DFT results

With MACE-MPA-0 (machine-learned potential), we obtain for a neutral In vacancy (6-fold site) in Pd3In2S2 (space group R-3m, No. 166) (relative to the pure elements, supercell of 28 atoms) a defect formation energy of 1.53 eV.
Calculations on a neutral native Rb interstitial in Rb2PdAgF6 (space group I4/mmm, No. 139) (relative to the pure elements, supercell of 30 atoms) with HSE (remark: doubtful: it includes the strain energy of another functional's geometry) yield a defect formation energy of -0.39 eV.
With HSE, we obtain for a neutral Hg-on-Te antisite defect (site 1 of 6) in Cd5HgTe6 (space group P1, No. 1) (relative to the pure elements, supercell of 24 atoms) a defect formation energy of 3.01 eV.
Calculations on a neutral Rh interstitial in ZrRhAl5 (space group P4/mmm) (28-atom cell, from the pure elements) with r2SCAN+SOC yield a defect formation energy of -1.37 eV.
With r²SCAN, we obtain for a neutral Sn vacancy (next to 3 In, 4 Ni and 2 Rh) in RhNi5In3Sn3 (space group Pmm2, No. 25) (relative to the pure elements, supercell of 24 atoms) a defect formation energy of 1.91 eV.
With optB86b-vdW, we obtain for a neutral Cd vacancy (next to 4 S) in Cd6S5Se (space group C222) (24-atom cell, from the pure elements) (remark: doubtful: it includes the strain energy of another functional's geometry) a defect formation energy of 3.90 eV.
Calculations on a neutral native Sr interstitial in Sr3ScIn12 (space group P4/mmm, No. 123) (relative to the pure elements, supercell of 32 atoms) with r²SCAN yield a defect formation energy of 0.42 eV.
With PET-OMat-S (machine-learned potential), we obtain for a neutral Fe vacancy (site 2 of 3) in HfTaFe4 (space group P-3m1, No. 164) (relative to the pure elements, supercell of 36 atoms) a defect formation energy of 1.93 eV.
With r²SCAN, we obtain for a neutral Mg vacancy (next to 4 Ag and 10 Mg) in Mg6Ag2Ga (space group P-3m1, No. 164) (relative to the pure elements, supercell of 36 atoms) (remark: doubtful) a defect formation energy of 0.25 eV.
Calculations on a neutral native O interstitial in SrH4O2I2 (space group C2/m, No. 12) (relative to the pure elements, supercell of 27 atoms) with HSE yield a defect formation energy of 0.62 eV.
With MS1, we obtain for a neutral Zn-on-Mg antisite defect (site 2 of 2) in Mg2HgZn3Te6 (space group P3m1, No. 156) (relative to the pure elements, supercell of 36 atoms) (remark: doubtful: it includes the strain energy of another functional's geometry) a defect formation energy of 1.01 eV.
Calculations on a neutral Se-on-Ge antisite defect (site 5 of 5) in SnGe5Se3Te3 (space group Cm, No. 8) (relative to the pure elements, supercell of 36 atoms) with r²SCAN (remark: doubtful) yield a defect formation energy of 0.92 eV.
Calculations on a neutral vanadium vacancy in Ti5VC3 (space group Cmmm, No. 65) (relative to the pure elements, supercell of 36 atoms) with r²SCAN yield a defect formation energy of 4.78 eV.
With PET-OMat-S (machine-learned potential), we obtain for a neutral Zr-on-Ga antisite in Zr4CoGa (space group P4/mcc) (24-atom cell, from the pure elements) a defect formation energy of 2.12 eV.
With r2SCAN+SOC, we obtain for a neutral Ti vacancy in TiMo7 (space group R-3m, No. 166) (titanium-rich, 32 atoms/cell) (remark: doubtful: it includes the strain energy of another functional's geometry) a defect formation energy of 4.10 eV.
Calculations on a neutral O interstitial in VPt6Pd (space group P4/mmm, No. 123) (relative to the pure elements, supercell of 32 atoms) with r2SCAN+rVV10 (remark: doubtful: it includes the strain energy of another functional's geometry) yield a defect formation energy of 2.65 eV.
Calculations on a neutral Y-on-In antisite defect in BaYIn2 (space group P4/mmm, No. 123) (relative to the pure elements, supercell of 32 atoms) with GGA-PBEsol yield a defect formation energy of 1.47 eV.
Calculations on a neutral Al vacancy (next to 4 Al and 4 Ti) in TiRuAl2 (space group F-43m, No. 216) (relative to the pure elements, supercell of 32 atoms) with SevenNet-l3i5 (machine-learned potential) yield a defect formation energy of -0.22 eV.
With GGA-PBEsol, we obtain for a neutral Pd vacancy in PdRh2Se4 (space group I41/amd, No. 141) (relative to the pure elements, supercell of 28 atoms) a defect formation energy of 0.92 eV.
Calculations on a neutral Ag vacancy (site 3 of 3) in Sc6Ag5Bi (space group Immm, No. 71) (relative to the pure elements, supercell of 24 atoms) with HSE (remark: doubtful: it includes the strain energy of another functional's geometry) yield a defect formation energy of 1.32 eV.
Calculations on a neutral native F interstitial in ScMnF5 (space group C2/c, No. 15) (relative to the pure elements, supercell of 28 atoms) with optPBE-vdW (remark: doubtful: it includes the strain energy of another functional's geometry) yield a defect formation energy of -3.16 eV.
With HSE, we obtain for a neutral Ta vacancy (site 3 of 5) in Ta11Nb (space group C2/m, No. 12) (tantalum-rich, 36 atoms/cell) (remark: doubtful: it includes the strain energy of another functional's geometry) a defect formation energy of 3.18 eV.
With GGA-PBEsol, we obtain for a neutral Fe-on-Li antisite defect (site 4 of 4) in Li4NbFe3O12 (space group P2, No. 3) (relative to the pure elements, supercell of 40 atoms) (remark: not the ground state) a defect formation energy of -0.50 eV.
With GGA-PBEsol, we obtain for a neutral Ge-on-Sn antisite (next to 2 Ge and 2 Si) in SnGe2Si4 (space group Imm2) (28-atom cell, from the pure elements) a defect formation energy of -0.31 eV.
With GGA-PBEsol, we obtain for a neutral O vacancy (site 3 of 6) in Mg3Ga2O6 (space group R3m) (33-atom cell, from the pure elements) a defect formation energy of 3.96 eV.
With OFR2, we obtain for a neutral Sr vacancy in ordered SrCu2Sn0.5Ge1.5 (space group P-4m2, No. 115) (relative to the pure elements, supercell of 30 atoms) (remark: doubtful: it includes the strain energy of another functional's geometry) a defect formation energy of 3.77 eV.
With HSE, we obtain for a neutral As-on-Rh antisite in ZrRhAs (space group F-43m) (24-atom cell, from the pure elements) (remark: doubtful: it includes the strain energy of another functional's geometry) a defect formation energy of 5.20 eV.
With HSE, we obtain for a neutral Mg vacancy (site 2 of 2) in Mg2Cd3ZnTe6 (space group Cm, No. 8) (relative to the pure elements, supercell of 36 atoms) (remark: doubtful: it includes the strain energy of another functional's geometry) a defect formation energy of 4.62 eV.
With GGA-PBEsol, we obtain for a neutral V vacancy (site 1 of 4) in V8GaC4 (space group P-1) (26-atom cell, from the pure elements) a defect formation energy of 3.88 eV.
With GGA-PBEsol, we obtain for a neutral La vacancy in Mg6La2Si3 (space group P31m) (66-atom cell, from the pure elements) a defect formation energy of 3.80 eV.
Calculations on a neutral native O interstitial in Li3BaNb4O12 (space group Im-3, No. 204) (relative to the pure elements, supercell of 40 atoms) with MACE-MPA-0 (machine-learned potential) yield a defect formation energy of -0.05 eV.
Calculations on a neutral Ge-on-Ti antisite (8-fold site) in Zr5Ti5Ge6 (space group Amm2) (32-atom cell, from the pure elements) with PET-OMat-S (machine-learned potential) yield a defect formation energy of 1.88 eV.